Relaxed structures from a DFT study of Fe on Ga's site next to Zn on Ga's site in Ga2O3 (C2/m); on the Ga site with 4 O at a mean 1.84 Å and the Ga site with 6 O at a mean 2.00 Å

They can include metastable forms, forms that only their symmetry keeps from distorting, and reference structures, such as a clean host or a free molecule. Many lattices were held, and may come from another functional. Learned potentials proposed many of the starting structures, and made any amorphous part.

A supercell with the defect (1 Fe, 66 Ga, 102 O and 1 Zn atoms, charge -1, net moment 5 μB), relaxed in HSE06:
170
Lattice="-3.3507 -4.5598 -11.2842 -1.3888 -12.1593 5.641 -10.8679 6.0797 -5.6454" pbc="T T T"
Ga -13.531 1.518 -15.269
O -13.067 -4.559 -13.5
O -13.082 -1.513 -13.5
O -13.077 1.517 -13.493
Ga -10.176 -3.044 -12.942
Ga -10.178 -0.003 -12.948
O -9.179 -4.558 -12.681
O -9.191 -1.521 -12.656
Ga -13.395 -6.081 -12.339
Ga -13.407 -3.036 -12.342
Ga -13.417 0.001 -12.333
O -11.527 -6.08 -11.664
O -5.361 -4.529 -11.653
O -11.535 -3.012 -11.669
O -11.522 0.005 -11.655
O -7.375 -6.079 -11.006
O -13.566 -7.605 -10.932
O -13.568 -4.552 -10.931
O -7.439 -3.03 -10.917
O -13.582 -1.506 -10.928
Ga -11.691 -10.646 -10.24
Ga -11.676 -7.607 -10.231
Ga -5.576 -6.079 -10.242
Ga -11.679 -4.552 -10.235
Ga -5.55 -3.039 -10.243
Ga -11.686 -1.518 -10.243
Ga -11.683 1.519 -10.245
O -9.831 -7.666 -9.929
O -3.653 -6.079 -9.921
O -9.834 -4.494 -9.943
O -9.778 -1.509 -9.91
O -9.773 1.517 -9.914
Zn -8.786 -6.075 -9.651
Ga -8.806 -9.118 -9.641
Ga -8.801 -3.054 -9.629
Ga -8.782 -0.002 -9.625
O -12.032 -12.17 -9.079
O -12.079 -9.144 -9.083
O -5.883 -7.603 -9.076
O -12.069 -6.077 -9.088
O -5.882 -4.552 -9.082
O -12.075 -3.018 -9.079
O -5.882 -1.514 -9.082
O -12.033 0.005 -9.084
O -12.017 3.038 -9.089
O -8.312 -9.151 -7.868
O -8.321 -3.03 -7.852
O -8.318 0.001 -7.851
O -8.328 -12.169 -7.841
O -8.288 -6.055 -7.79
Ga -5.432 -13.679 -7.306
Ga -5.432 -10.642 -7.305
Ga -11.585 -9.126 -7.322
Ga -5.438 -7.598 -7.299
Ga -11.572 -6.075 -7.329
Ga -5.451 -4.556 -7.305
Ga -11.571 -3.039 -7.32
Ga -5.437 -1.517 -7.307
Ga -11.569 -0.004 -7.312
Ga -11.561 3.031 -7.315
O -4.441 -12.161 -7.018
O -10.584 -10.639 -7.021
O -4.448 -9.121 -7.016
O -10.612 -7.605 -7.027
O -4.458 -6.073 -7.013
O -10.587 -4.556 -7.018
O -4.453 -3.038 -7.018
O -10.579 -1.521 -7.023
O -10.572 1.51 -7.027
O -10.579 4.554 -7.027
Ga -8.667 -13.69 -6.68
Ga -8.667 -10.641 -6.684
Fe -8.66 -7.576 -6.744
Ga -8.663 -4.558 -6.694
Ga -2.544 -3.041 -6.692
Ga -8.664 -1.523 -6.697
Ga -8.664 1.516 -6.692
O -6.768 -13.673 -6.007
O -6.767 -10.649 -6.007
O -12.913 -9.126 -6.011
O -6.741 -7.612 -5.971
O -12.905 -6.076 -6.013
O -6.766 -4.542 -5.988
O -6.774 -1.514 -6.008
O -6.776 1.52 -6.007
O -8.828 -12.163 -5.277
O -8.821 -9.157 -5.265
O -2.709 -4.556 -5.277
O -8.83 -3.033 -5.282
O -2.699 -1.518 -5.289
O -8.83 -0.002 -5.283
O -8.837 3.033 -5.281
O -8.822 -6.052 -5.236
Ga -6.931 -12.157 -4.599
Ga -6.939 -9.116 -4.596
Ga -13.065 -7.601 -4.606
Ga -6.948 -6.078 -4.585
Ga -6.939 -3.041 -4.591
Ga -6.942 -0.004 -4.593
Ga -6.945 3.034 -4.594
O -5.022 -15.192 -4.271
O -5.015 -12.158 -4.27
O -5.022 -9.122 -4.258
O -11.154 -7.606 -4.278
O -5.032 -6.075 -4.256
O -11.162 -4.56 -4.272
O -5.026 -3.035 -4.278
O -11.156 -1.524 -4.278
O -5.029 0.003 -4.283
O -11.157 1.514 -4.278
Ga -4.028 -13.679 -3.983
Ga -4.028 -10.637 -3.979
Ga -10.164 -9.126 -3.987
Ga -4.044 -7.595 -3.976
Ga -10.174 -6.082 -3.978
Ga -4.045 -4.554 -3.974
Ga -10.168 -3.044 -3.988
Ga -4.039 -1.516 -3.995
Ga -10.171 -0.003 -3.988
Ga -10.185 3.042 -3.99
O -7.267 -10.642 -3.434
O -7.282 -7.602 -3.424
O -7.274 -4.553 -3.425
O -7.279 -1.52 -3.434
O -7.284 1.517 -3.437
O -3.586 -13.68 -2.206
O -3.589 -10.636 -2.2
O -9.717 -9.124 -2.208
O -3.595 -7.592 -2.198
O -9.725 -6.089 -2.204
O -3.584 -4.551 -2.202
O -9.713 -3.043 -2.216
O -3.548 -1.517 -2.244
O -3.582 1.515 -2.201
Ga -6.821 -10.639 -1.66
Ga -6.825 -7.597 -1.654
Ga -6.822 -4.553 -1.65
Ga -6.82 -1.519 -1.651
O -5.835 -12.159 -1.373
O -5.839 -9.118 -1.362
O -5.84 -6.077 -1.363
O -11.958 -4.558 -1.384
O -5.828 -3.036 -1.386
Ga -10.051 -4.563 -1.054
Ga -3.923 -12.159 -1.049
Ga -3.928 -9.114 -1.043
Ga -10.06 -7.605 -1.048
Ga -3.928 -6.067 -1.04
Ga -3.913 -3.014 -1.044
Ga -3.913 -0.021 -1.042
O -2.038 -9.118 -0.365
O -8.17 -7.611 -0.363
O -2.035 -6.09 -0.366
O -8.181 -4.586 -0.378
O -2.013 -3.071 -0.368
O -4.092 -10.639 0.368
O -4.093 -7.603 0.371
O -10.231 -6.097 0.358
O -4.089 -4.571 0.364
Ga -2.2 -10.64 1.041
Ga -2.201 -7.601 1.044
Ga -2.206 -4.558 1.045
O -6.42 -9.125 1.377
O -6.432 -6.1 1.373
Ga -5.429 -10.642 1.669
Ga -5.433 -7.604 1.67
O -2.532 -12.16 2.198
O -2.54 -9.12 2.205
O -2.53 -6.085 2.204
Ga -2.079 -12.158 3.973
